{"formula": "MoSi2N4 homobilayer, layers parallel, sliding from AbBcBbA BcCaCcB into AbBcBbA CaAbAaC stacking", "case": "out-of-plane pressure of 8 GPa, stacking labeled bottom to top, anions in uppercase", "xc": "optB86b-vdW", "remark": "not checked against measurements", "γ_DW (shear, Frenkel-Kontorova) [eV/nm]": 2.733, "Frenkel-Kontorova tensile soliton energy [eV/nm]": 4.582, "FK-model width of a tensile domain boundary [nm]": 6.71}
{"formula": "bilayer GaTe (GaSe-type, parallel) under interlayer sliding AbbA BccB → AbbA CaaC", "case": "stacking sequence read from the bottom up, capital letters denote anions", "xc": "optB86b-vdW", "remark": "not checked against measurements; sensitive to the choice of valence shells", "γ_DW (shear, Frenkel-Kontorova) [eV/nm]": 0.716, "Frenkel-Kontorova tensile soliton energy [eV/nm]": 1.148, "FK-model width of a tensile domain boundary [nm]": 6.07}
{"formula": "a parallel bilayer of WSi2N4 sliding from AbBcBbA BcCaCcB to AbBcBbA CaAbAaC stacking", "case": "at +4% biaxial strain, sites lettered from the bottom, anions in capitals", "xc": "rev-vdW-DF2", "remark": "not checked against measurements", "γ_DW (shear, Frenkel-Kontorova) [eV/nm]": 1.704, "Frenkel-Kontorova tensile soliton energy [eV/nm]": 2.708, "FK-model width of a tensile domain boundary [nm]": 9.99}
{"formula": "WSSe (Se-W-S upward) sliding atop WSSe (S-W-Se upward) from AbA BcB to AbA CaC stacking", "case": "in-plane lattice strained -2% along both axes, site letters run upward, cations lowercase and anions uppercase", "xc": "DFT (LDA)", "remark": "not checked against measurements", "γ_DW (shear, Frenkel-Kontorova) [eV/nm]": 1.048, "Frenkel-Kontorova tensile soliton energy [eV/nm]": 1.638, "FK-model width of a tensile domain boundary [nm]": 7.13}
{"formula": "parallel bilayer GaS sliding from the AbbA BccB to the AbbA CaaC configuration", "case": "out-of-plane pressure of 8 GPa, stacking labeled bottom to top, anions in uppercase", "xc": "rev-vdW-DF2", "remark": "not checked against measurements", "γ_DW (shear, Frenkel-Kontorova) [eV/nm]": 1.564, "Frenkel-Kontorova tensile soliton energy [eV/nm]": 2.519, "FK-model width of a tensile domain boundary [nm]": 2.96}